Relaxed structures from a DFT study of interstitial Cu at the P core of the Lomer edge dislocation in InP (F-43m)

They can include metastable forms and reference structures, such as a clean host or a free molecule. Learned potentials proposed many of the starting structures, and made any amorphous part.

The defect in the dipole's cell (CuIn280P280, charge -3), relaxed in r2SCAN:
561
Lattice="20.6708 -20.9767 -2.0937 20.6722 20.9767 2.0832 0 0 16.707" pbc="T T T"
P 31.695 -5.229 -0.068
In 20.725 -18.752 -0.003
P 22.878 -17.251 -0.006
P 18.769 -17.173 -0.002
In 21.274 -12.762 -0.005
In 25.401 -12.807 -0.007
In 17.208 -12.648 -0.006
In 13.131 -12.454 -0.005
P 27.551 -11.361 -0.008
P 23.355 -11.256 -0.005
P 19.282 -11.202 -0.006
P 11.022 -11.097 -0.003
P 15.23 -11.099 -0.005
In 8.951 -6.918 -0.002
In 13.094 -6.918 -0.003
In 17.189 -6.833 -0.005
In 21.203 -6.741 -0.006
In 25.368 -6.729 -0.005
In 29.571 -6.719 -0.014
In 33.818 -6.721 -0.013
P 11.022 -5.537 -0.002
P 6.935 -5.435 -0.001
P 15.11 -5.435 -0.004
P 19.123 -5.228 -0.004
P 23.231 -5.224 -0.005
P 27.417 -5.18 -0.003
P 35.972 -5.183 -0.006
In 9.653 -1.224 -0.002
In 12.391 -1.224 -0.002
In 1.593 -0.758 0
In 5.737 -0.844 -0.001
In 16.307 -0.844 -0.003
In 20.451 -0.758 -0.005
In 24.638 -0.726 -0.005
In 38.749 -0.725 -0.011
In 28.784 -0.584 -0.01
In 34.602 -0.586 -0.01
In 31.695 -2.264 0.919
P 20.256 -20.195 2.084
In 23.135 -15.78 2.084
In 19.025 -15.719 2.089
P 25.286 -14.313 2.083
P 21.13 -14.232 2.085
P 17.117 -14.08 2.083
In 19.297 -9.755 2.083
In 23.372 -9.753 2.083
In 27.546 -9.817 2.087
In 11.022 -9.693 2.085
In 15.218 -9.696 2.084
P 8.923 -8.324 2.087
P 13.122 -8.324 2.085
P 17.27 -8.255 2.084
P 25.454 -8.257 2.082
P 21.312 -8.22 2.083
P 29.604 -8.246 2.097
Cu 31.695 -4.787 2.071
In 11.022 -4.128 2.087
In 7.068 -4.016 2.088
In 14.977 -4.017 2.085
In 18.883 -3.765 2.085
In 22.982 -3.736 2.082
In 27.216 -3.653 2.087
In 36.173 -3.654 2.084
P 9.075 -2.577 2.087
P 12.97 -2.578 2.087
P 5.266 -2.277 2.088
P 16.779 -2.277 2.085
P 20.853 -2.212 2.083
P 24.99 -2.199 2.079
P 38.398 -2.198 2.074
P 29.163 -1.997 2.083
P 34.223 -2.001 2.085
In 8.515 2.011 2.089
In 13.531 2.011 2.088
In 4.228 2.188 2.09
In 17.818 2.188 2.086
In 21.992 2.225 2.087
In 26.055 2.295 2.091
In 37.334 2.294 2.089
In 29.92 2.742 2.074
In 33.466 2.74 2.068
P 11.024 3.207 2.089
P 6.471 3.614 2.089
P 15.576 3.614 2.087
P 19.839 3.725 2.087
P 23.947 3.803 2.086
P 27.813 4.071 2.082
P 35.574 4.069 2.077
P 31.694 4.467 2.078
In 8.946 8.007 2.088
In 13.1 8.008 2.088
In 17.317 8.17 2.087
In 21.443 8.215 2.084
In 25.508 8.33 2.084
In 29.586 8.524 2.08
P 11.023 9.595 2.089
P 15.167 9.615 2.087
P 19.362 9.72 2.085
P 23.434 9.776 2.084
P 27.486 9.878 2.082
In 25.528 14.144 2.082
In 17.351 14.246 2.087
In 21.514 14.236 2.084
P 23.594 15.748 2.083
P 19.486 15.752 2.086
In 20.718 -18.755 4.174
P 22.874 -17.253 4.172
P 18.763 -17.178 4.178
In 21.275 -12.76 4.173
In 25.4 -12.808 4.174
In 17.207 -12.647 4.171
In 13.131 -12.452 4.173
P 27.55 -11.364 4.178
P 23.356 -11.255 4.173
P 19.282 -11.201 4.172
P 11.022 -11.095 4.174
P 15.23 -11.098 4.173
In 8.951 -6.917 4.175
In 13.094 -6.918 4.174
In 17.189 -6.833 4.173
In 21.203 -6.74 4.172
In 25.367 -6.732 4.17
In 29.596 -6.693 4.199
In 33.791 -6.692 4.2
P 11.022 -5.537 4.175
P 6.934 -5.434 4.176
P 15.111 -5.435 4.174
P 19.124 -5.228 4.173
P 23.233 -5.224 4.169
P 27.42 -5.188 4.169
P 31.692 -5.173 4.215
P 35.967 -5.187 4.166
In 9.653 -1.223 4.176
In 12.392 -1.224 4.176
In 1.586 -0.758 4.179
In 5.734 -0.844 4.177
In 16.311 -0.844 4.175
In 20.46 -0.758 4.174
In 24.663 -0.727 4.17
In 38.727 -0.726 4.164
In 28.862 -0.601 4.172
In 34.526 -0.601 4.173
P 7.94 0.62 4.177
P 14.105 0.619 4.176
P 3.77 0.744 4.178
P 18.276 0.743 4.174
P 22.462 0.78 4.173
P 26.626 0.891 4.187
P 36.763 0.889 4.184
P 30.572 1.37 4.17
P 32.813 1.367 4.164
In 11.024 4.803 4.178
In 6.663 5.106 4.178
In 15.384 5.106 4.176
In 19.583 5.196 4.176
In 23.693 5.258 4.177
In 27.698 5.502 4.171
In 35.69 5.5 4.166
In 31.694 5.816 4.166
P 8.925 6.44 4.178
P 13.122 6.441 4.178
P 17.432 6.663 4.177
P 21.588 6.744 4.175
P 25.599 6.899 4.173
P 29.591 7.135 4.169
P 33.798 7.134 4.168
In 11.024 11.16 4.18
In 15.172 11.16 4.182
In 19.345 11.224 4.174
In 23.419 11.223 4.173
In 27.499 11.282 4.17
P 13.113 12.729 4.192
P 17.264 12.719 4.175
P 25.447 12.723 4.171
P 21.404 12.757 4.173
In 19.735 17.241 4.172
In 23.833 17.212 4.171
P 21.864 18.765 4.173
In 27.27 -3.66 6.248
In 36.117 -3.659 6.245
In 31.695 -3.493 6.198
P 29.341 -2.089 6.235
P 34.044 -2.09 6.236
In 33.469 2.75 6.247
P 20.239 -20.2 6.259
In 23.133 -15.781 6.261
In 19.023 -15.72 6.265
P 25.285 -14.314 6.262
P 21.129 -14.233 6.262
P 17.117 -14.078 6.26
In 19.298 -9.754 6.26
In 23.373 -9.752 6.26
In 27.545 -9.816 6.27
In 11.022 -9.692 6.262
In 15.218 -9.694 6.261
P 8.923 -8.323 6.264
P 13.122 -8.323 6.262
P 17.271 -8.254 6.261
P 25.455 -8.255 6.26
P 21.314 -8.219 6.261
P 29.606 -8.246 6.284
In 11.022 -4.128 6.263
In 7.062 -4.014 6.265
In 14.982 -4.015 6.262
In 18.898 -3.762 6.261
In 23.016 -3.734 6.256
P 9.073 -2.578 6.264
P 12.972 -2.579 6.263
P 5.256 -2.278 6.265
P 16.788 -2.278 6.262
P 20.875 -2.214 6.26
P 25.04 -2.201 6.256
P 38.347 -2.2 6.25
In 8.514 2.011 6.266
In 13.534 2.011 6.265
In 4.224 2.188 6.268
In 17.823 2.187 6.263
In 22 2.221 6.264
In 26.064 2.286 6.277
In 37.327 2.285 6.273
In 29.917 2.752 6.253
P 11.025 3.205 6.266
P 6.469 3.613 6.266
P 15.58 3.613 6.264
P 19.845 3.722 6.264
P 23.956 3.799 6.266
P 27.81 4.076 6.262
P 35.578 4.072 6.257
P 31.694 4.471 6.258
In 8.947 8.007 6.269
In 13.1 8.007 6.268
In 17.318 8.169 6.268
In 21.443 8.217 6.263
In 25.509 8.331 6.261
In 29.586 8.525 6.257
P 11.024 9.595 6.271
P 15.168 9.613 6.273
P 19.362 9.721 6.263
P 23.434 9.777 6.262
P 27.487 9.879 6.259
In 25.527 14.145 6.26
In 17.349 14.245 6.262
In 21.512 14.238 6.261
P 23.593 15.749 6.26
P 19.483 15.754 6.26
In 20.711 -18.757 8.346
P 22.869 -17.257 8.346
P 18.752 -17.185 8.347
In 21.276 -12.759 8.348
In 17.208 -12.645 8.348
P 23.357 -11.254 8.349
P 19.283 -11.2 8.348
P 15.23 -11.096 8.35
In 17.192 -6.83 8.349
In 21.209 -6.737 8.348
In 25.372 -6.728 8.346
In 29.603 -6.65 8.346
In 33.785 -6.65 8.348
P 19.128 -5.227 8.349
P 23.24 -5.22 8.347
P 27.423 -5.171 8.345
P 35.964 -5.171 8.341
P 31.693 -5.044 8.327
In 20.473 -0.76 8.349
In 24.688 -0.73 8.346
In 28.949 -0.651 8.335
In 34.438 -0.651 8.335
In 38.701 -0.729 8.34
P 18.284 0.741 8.35
P 22.478 0.775 8.349
P 26.679 0.855 8.346
P 36.71 0.855 8.343
P 30.574 1.377 8.346
P 32.81 1.374 8.34
In 27.7 5.506 8.35
In 35.689 5.504 8.344
In 31.694 5.819 8.347
P 25.599 6.9 8.35
P 29.592 7.138 8.347
P 33.797 7.138 8.346
In 23.418 11.225 8.35
In 27.498 11.283 8.347
P 25.446 12.724 8.349
In 19.7 17.244 8.347
In 23.818 17.215 8.348
P 21.841 18.763 8.349
In 25.401 -12.806 8.351
In 13.13 -12.449 8.35
P 27.553 -11.361 8.358
P 11.022 -11.092 8.351
In 8.95 -6.916 8.352
In 13.094 -6.917 8.351
P 11.022 -5.537 8.352
P 6.932 -5.434 8.353
P 15.112 -5.434 8.35
In 9.653 -1.224 8.352
In 12.392 -1.224 8.352
In 1.573 -0.759 8.354
In 5.728 -0.844 8.353
In 16.317 -0.845 8.351
P 7.937 0.618 8.353
P 14.108 0.617 8.352
P 3.761 0.742 8.354
In 11.024 4.801 8.355
In 6.662 5.105 8.355
In 15.386 5.105 8.354
In 19.586 5.195 8.353
In 23.694 5.257 8.353
P 8.925 6.438 8.357
P 13.123 6.439 8.356
P 17.433 6.661 8.356
P 21.589 6.744 8.351
In 11.024 11.16 8.362
In 15.172 11.161 8.366
In 19.344 11.225 8.351
P 13.111 12.731 8.379
P 17.262 12.722 8.352
P 21.402 12.758 8.35
P 20.244 -20.199 10.435
In 23.132 -15.783 10.433
In 19.025 -15.718 10.428
P 25.284 -14.318 10.435
P 21.13 -14.232 10.434
P 17.116 -14.079 10.435
In 19.3 -9.752 10.436
In 23.376 -9.751 10.436
In 27.561 -9.793 10.437
In 11.022 -9.691 10.44
In 15.219 -9.694 10.438
P 8.922 -8.323 10.441
P 13.122 -8.323 10.439
P 17.272 -8.253 10.438
P 25.458 -8.251 10.435
P 21.317 -8.218 10.436
P 29.625 -8.202 10.444
In 11.022 -4.128 10.44
In 7.062 -4.014 10.441
In 14.983 -4.014 10.438
In 18.9 -3.762 10.438
In 23.019 -3.733 10.436
In 27.272 -3.656 10.436
In 36.116 -3.656 10.433
In 31.694 -3.518 10.447
P 9.073 -2.578 10.44
P 12.972 -2.579 10.44
P 5.255 -2.278 10.441
P 16.79 -2.279 10.439
P 20.878 -2.214 10.437
P 25.043 -2.2 10.437
P 38.344 -2.199 10.431
P 29.355 -2.099 10.431
P 34.031 -2.101 10.431
In 8.512 2.009 10.441
In 13.535 2.009 10.44
In 4.221 2.186 10.442
In 17.825 2.185 10.438
In 22.006 2.219 10.437
In 26.076 2.269 10.429
In 37.313 2.268 10.425
In 29.916 2.748 10.44
In 33.471 2.746 10.432
P 11.024 3.203 10.441
P 6.467 3.611 10.442
P 15.581 3.61 10.44
P 19.849 3.719 10.439
P 23.965 3.793 10.435
P 27.809 4.073 10.436
P 35.578 4.071 10.43
P 31.694 4.466 10.433
In 8.948 8.006 10.445
In 13.099 8.007 10.445
In 17.316 8.17 10.445
In 21.441 8.219 10.438
In 25.508 8.333 10.437
In 29.586 8.529 10.435
P 19.36 9.722 10.439
P 23.433 9.777 10.438
P 27.486 9.881 10.436
In 25.524 14.147 10.437
In 17.345 14.249 10.438
In 21.507 14.241 10.438
P 19.476 15.757 10.437
P 23.588 15.75 10.437
P 11.023 9.596 10.451
P 15.165 9.616 10.453
In 20.722 -18.754 12.52
P 22.876 -17.253 12.523
P 18.769 -17.173 12.517
In 21.275 -12.761 12.524
In 25.4 -12.807 12.52
In 17.208 -12.647 12.523
In 13.131 -12.452 12.527
P 27.552 -11.362 12.515
P 23.356 -11.255 12.524
P 19.283 -11.201 12.524
P 11.022 -11.096 12.527
P 15.231 -11.098 12.526
In 8.95 -6.916 12.529
In 13.094 -6.916 12.528
In 17.192 -6.831 12.526
In 21.207 -6.737 12.525
In 25.369 -6.731 12.525
In 29.609 -6.638 12.537
In 33.779 -6.638 12.538
P 11.022 -5.537 12.529
P 6.933 -5.434 12.529
P 15.112 -5.434 12.527
P 19.127 -5.227 12.526
P 23.238 -5.221 12.525
P 27.418 -5.174 12.525
P 35.97 -5.175 12.522
In 9.653 -1.224 12.529
In 12.392 -1.224 12.528
In 1.576 -0.76 12.531
In 5.729 -0.845 12.53
In 16.315 -0.845 12.527
In 20.468 -0.76 12.525
In 24.678 -0.728 12.526
In 38.71 -0.728 12.52
In 28.921 -0.642 12.517
In 34.466 -0.642 12.517
P 7.938 0.618 12.529
P 14.107 0.617 12.529
P 3.764 0.742 12.531
P 18.281 0.741 12.526
P 22.472 0.778 12.526
P 26.663 0.863 12.517
P 36.725 0.862 12.513
P 30.574 1.37 12.527
P 32.812 1.369 12.52
In 11.023 4.799 12.53
In 6.661 5.103 12.53
In 15.385 5.103 12.528
In 19.585 5.193 12.526
In 23.692 5.259 12.517
In 27.699 5.505 12.523
In 35.689 5.503 12.518
In 31.694 5.817 12.521
P 8.925 6.436 12.531
P 13.122 6.436 12.53
P 17.433 6.658 12.528
P 21.587 6.745 12.523
P 25.599 6.899 12.524
P 29.592 7.136 12.522
P 33.797 7.136 12.52
In 11.023 11.175 12.534
In 15.156 11.184 12.532
In 19.341 11.226 12.527
In 23.416 11.225 12.526
In 27.497 11.284 12.524
P 17.259 12.725 12.527
P 25.444 12.724 12.525
P 13.091 12.775 12.538
P 21.399 12.759 12.526
In 19.697 17.244 12.527
In 23.816 17.215 12.525
P 21.838 18.762 12.526
P 31.694 -5.022 12.579
P 20.267 -20.192 14.613
In 23.135 -15.78 14.611
In 19.023 -15.72 14.612
P 25.286 -14.313 14.611
P 21.129 -14.233 14.612
P 17.117 -14.079 14.612
In 19.298 -9.755 14.612
In 23.372 -9.753 14.613
In 27.542 -9.818 14.602
In 11.022 -9.693 14.616
In 15.218 -9.696 14.614
P 8.923 -8.324 14.617
P 13.122 -8.324 14.615
P 17.271 -8.255 14.614
P 25.454 -8.255 14.612
P 21.313 -8.22 14.612
P 29.603 -8.248 14.592
In 11.022 -4.128 14.617
In 7.064 -4.015 14.618
In 14.981 -4.015 14.615
In 18.893 -3.763 14.615
In 23.005 -3.734 14.615
In 27.248 -3.657 14.614
In 36.142 -3.66 14.612
P 9.074 -2.578 14.617
P 12.971 -2.578 14.616
P 5.26 -2.278 14.619
P 16.785 -2.277 14.616
P 20.868 -2.213 14.615
P 25.021 -2.197 14.617
P 38.366 -2.197 14.612
P 29.286 -2.064 14.621
P 34.105 -2.067 14.62
In 8.514 2.009 14.617
In 13.531 2.01 14.616
In 4.226 2.187 14.618
In 17.819 2.187 14.614
In 21.993 2.223 14.611
In 26.052 2.297 14.586
In 37.335 2.295 14.582
In 29.919 2.744 14.624
In 33.468 2.742 14.617
P 11.023 3.204 14.618
P 6.469 3.612 14.619
P 15.576 3.611 14.617
P 19.84 3.723 14.615
P 23.946 3.804 14.605
P 27.812 4.072 14.609
P 35.575 4.071 14.604
P 31.694 4.466 14.608
In 8.948 8.006 14.617
In 13.099 8.006 14.617
In 17.317 8.169 14.613
In 21.442 8.216 14.613
In 25.508 8.331 14.613
In 29.586 8.525 14.611
P 11.023 9.596 14.615
P 15.166 9.613 14.61
P 19.361 9.721 14.614
P 23.433 9.776 14.613
P 27.486 9.879 14.612
In 25.525 14.147 14.613
In 17.348 14.245 14.617
In 21.509 14.24 14.614
P 23.59 15.75 14.614
P 19.478 15.756 14.616
In 31.696 -3.407 14.699
P 7.942 0.62 16.707
P 14.103 0.62 16.706
P 3.774 0.744 16.708
P 18.271 0.744 16.703
P 22.448 0.784 16.703
P 26.586 0.908 16.684
P 36.799 0.908 16.682
P 30.568 1.35 16.7
P 32.817 1.348 16.694
In 11.023 4.802 16.706
In 6.662 5.106 16.707
In 15.384 5.106 16.705
In 19.582 5.196 16.704
In 23.693 5.257 16.7
In 27.696 5.501 16.7
In 35.692 5.499 16.695
In 31.694 5.815 16.697
P 8.925 6.439 16.706
P 13.122 6.439 16.706
P 17.431 6.663 16.704
P 21.587 6.744 16.702
P 25.599 6.898 16.702
P 29.59 7.133 16.698
P 33.799 7.133 16.697
In 11.023 11.16 16.705
In 15.175 11.158 16.697
In 19.345 11.223 16.704
In 23.419 11.223 16.702
In 27.499 11.282 16.7
P 13.114 12.727 16.687
P 17.263 12.72 16.705
P 25.446 12.722 16.701
P 21.404 12.757 16.702
In 19.712 17.242 16.706
In 23.823 17.214 16.702
P 21.849 18.764 16.704
